| compound | space group | case | method | remark | result |
|---|---|---|---|---|---|
| LiRh2Si2 | P4/mbm | neutral Rh vacancy, 30-atom cell, from the pure elements | PET-OMAD-S (machine-learned potential) | - | ΔE_f 2.46 eV |
| AlBN₂ | - | (112̄0)-oriented film, ~7 Å thick, outermost N replaced by P | rev-vdW-DF2 | - | CBM depth below vacuum 3.82 eV |
| In₃Al₃PAs₅ | P3m1, trigonal | substitutional Fe on the Al site (Fe(Al)) (site 2 of 3), 1 out of 9 | PBE | - | lattice parameter a 4.166 Å; length of lattice vector c 20.60 Å; doped-site bond distance d_avg, averaged over the 4 nearest neighbours 2.455 Å; relative change in volume per atom -0.373 % |
| Li₂AuNiO₄ | I4̄m2, tetragonal | - | PBE | - | enthalpy of formation -0.92 eV/atom |
| K2ReI3Cl3 | Fmm2 | - | PBE | - | cell volume per atom 35.8 Å^3/atom |
| MgCuAg | Imma, orthorhombic | - | LDA (VWN) | doubtful: it includes the strain energy of another functional's geometry | mixing energy relative to MgCu₂ and MgAg₂ in the Fd3̄m structure 23.56 meV atom⁻¹ |
| Si3C2Ge | I-4m2 | (100) surface, 6.5 Å film | PBE | doubtful: it includes the strain energy of another functional's geometry | surface formation energy 1.18 J/m² |
| SrAg₄Sb₂ | R3̄m, rhombohedral | substitutional Bi on the Sb site (Bi(Sb)), 1 out of 8 | PBEsol | - | DOS within ~0.4 eV of E_F 0.179 states/eV per atom |